Calculated properties

interstitial B diffusion along the (101) twin boundary in MnP-type NiSi by RPBE (remark: not checked against measurements) → energy of the defect at the boundary minus that of the same defect in bulk NiSi -1.91 eV
gallium phosphide, chromium dopant on a gallium site (Cr_Ga), charge 0, spin 3/2, about C3v symmetry, nucleus: P with 3 Ga at 2.35 Å and 1 Cr at 2.38 Å, 2.38 Å from the atom with the most spin by PBEsol on HSE06 geometries → spin density integrated over the atom's Voronoi cell 0.025 electrons
amorphous form of Ga2O3, O atom (bonded to 4 Ga; 2.64 Å from the defect) at interstitial H (charge -1; as H on metal; nearest metals Ga at 1.6 Å, Ga at 1.9 Å, Ga at 2.9 Å, Ga at 3.0 Å and Ga at 3.4 Å) by HSE06 on r²SCAN geometries (remark: such values missed their lab check; a learned potential made the glass; usually not the lowest form at this charge; includes a lasting rearrangement of the glass; the sign means little, as η is near 1) → ¹⁷O quadrupolar coupling constant C_Q 1.97 MHz
amorphous ternary oxide containing indium and gallium in a mole ratio of 1 to 2, O atom (bonded to 1 In and 2 Ga; 3.05 Å from the defect) at an O vacancy holding two H (charge 0; as two H on metals; the missing O was bonded to 2 Ga; nearest metals Ga at 1.7 Å, Ga at 1.9 Å, Ga at 2.6 Å, In at 3.4 Å and In at 3.5 Å) by r2SCAN (remark: such values missed their lab check; a learned potential made the glass; includes a lasting rearrangement of the glass) → ¹⁷O quadrupolar coupling constant C_Q 5.02 MHz, EFG asymmetry parameter η 0.65
SiH3SiH2 on Ir(111) with 2.5 Me-amd nm⁻² preadsorbed, 1.61 nm² cell, Me-amd: N,N'-dimethylacetamidinate by rev-vdW-DF2 (remark: a bond is so stretched that an adsorbate may be little more than its pieces) → Bader charge on the adsorbate (net) 0.58 e, adsorbate-induced work function change 0.19 eV, top harmonic vibrational frequency of the adsorbed species 2163 cm-1
F-43m ZnTe with [Sb_Te] = 1.1×10²¹ cm⁻³ (6.25% of Te sites), ordered doping with neutral centers, lattice parameters constrained to undoped r2SCAN+rVV10 values, excluding spin-orbit coupling by LAK on r²SCAN geometries (remark: the same calculation in HSE06 missed its lab check) → calculated doping-induced change in the separation of the host-like conduction and valence band edges -0.134 eV
silicon, gold–indium defect pair (Au_Si–In_Si), charge 0, spin 1, about C3v symmetry, nucleus: Au with 3 Si at 2.40 to 2.41 Å and 1 In at 2.75 Å, part of the defect and with the most spin by PBEsol on HSE06 geometries (remark: the ground state is unsure) → spin density integrated over the atom's Voronoi cell 0.249 electrons
zinc oxide, lithium–sodium defect pair (Li_Zn–Na_Zn), charge -1, spin 1/2, about C1 symmetry, nucleus: Zn with 4 O at 1.95 to 1.99 Å, 4.7 Å from the atom with the most spin by PBEsol on HSE06 geometries (remark: the isotropic part lacks core polarization) → a_iso(⁶⁷Zn) -3.25 MHz, ⁶⁷Zn dipolar hyperfine coupling T (A∥ = a_iso + 2T) 1.29 MHz
NbAl3 (I4/mmm), D022 structure, in compression along [100], other stresses relaxed by r2SCAN → stiffness of the softest long-wavelength acoustic mode at 8% compressive strain 66.8 GPa, stiffness of the softest long-wavelength acoustic mode at 10% compressive strain 52.7 GPa
bare bixbyite In2O3(111), recoil ejection of O from the surface, O recoil perpendicular to and away from the surface, outermost site, 3 O–In surface bonds, cell area 1.78 nm², 0 K by r2SCAN → pre-kick mean O-In bond length to the surface 2.14 angstrom, pre-recoil Bader charge Q_B of the O that receives the kick -1.22 e, mean Bader charge ⟨q_In⟩ of its bonding partners before the recoil 1.90 e
amorphous In-Zn oxide (In:Zn = 2:1), O atom (neighbours Zn at 2.01 Å (which has 3 O), Zn at 2.02 Å (4 O), In at 2.24 Å (5 O), In at 2.28 Å (6 O); 2.65 Å from the defect) at an O vacancy with one H 2.7 Å away (charge -1; as H on metal; the missing O was bonded to 3 In and 1 Zn; the metals nearest to the vacant site are In at 1.5 Å, In at 2.1 Å, Zn at 2.2 Å, In at 2.4 Å and In at 3.7 Å) by r2SCAN (remark: such values missed their lab check; a learned potential made the glass; it may ionize in a larger cell; metals trap two of the electrons, and in HSE06 such forms are almost never as stable as charge +1) → ¹⁷O quadrupolar coupling constant C_Q -2.49 MHz, EFG asymmetry parameter η 0.71
gas-phase protolysis SiH(N(CH3)2)3 + N2H4 → SiH(N(CH3)2)2(NHNH2) + HN(CH3)2 by ωB97M-V//ωB97X-D3(BJ) (remark: this method missed its lab check on activation energies) → activation enthalpy at 298 K relative to the separated reactants on the singlet surface 104.3 kJ/mol
Al(C2H5)3 adsorbed on Al/Sc-terminated Al3Sc(111) precovered with 2.5 acac per nm², 2.03 nm² cell, acac: acetylacetonate by r²SCAN+rVV10//rev-vdW-DF2 (remark: the same calculation in rev-vdW-DF2 missed its lab check on clean surfaces; the clean surface's cell may differ in width) → change in adsorption energy relative to the clean surface (positive = weaker binding) 0.16 eV
Cl-doped amorphous In-Ga-O (one Cl_O, In:Ga = 3:1), site mean by HISS (remark: a learned potential made the glass; not checked against measurements; the sites that gave a value needn't be typical; some of the neutral vacancies are shallow in r2SCAN, and may ionise in a larger cell) → Fermi level, counted upwards from the conduction band minimum, at which the ion takes two electrons and parts into a neutral O vacancy and a distant ion (charge +1) 0.65 eV
amorphous indium gallium zinc oxide with an atomic ratio of In:Ga:Zn = 2:3:1, O atom (neighbours Ga at 1.95 Å (which has 5 O), In at 2.18 Å (6 O), In at 2.18 Å (6 O), In at 2.32 Å (5 O)), quenched structure 4, no defects by HSE06 ΔSCF on r²SCAN geometries (remark: not checked against measurements; a learned potential made the glass) → O 1s XPS binding energy shift vs. the mean over O atoms in the defect-free film -0.52 eV
amorphous ternary oxide containing indium and zinc in a mole ratio of 5 to 1, O atom (bonded to 3 In and 1 Zn; 3.58 Å from the defect) at an O vacancy (charge +2; the missing O was bonded to 3 In; nearest metals In at 1.9 Å, In at 2.1 Å, In at 3.0 Å, In at 3.6 Å and In at 3.7 Å) by r2SCAN (remark: not checked against measurements; a learned potential made the glass; includes a lasting rearrangement of the glass; without the cell's charged background, about 0.2 eV higher per unit of positive charge; with the core hole its sign may differ) → ΔE_B(O 1s, initial state) with respect to the pristine-film O average 0.34 eV, initial-state O 1s core-level shift (CLS) from the same atom's binding energy in the pristine structure -0.01 eV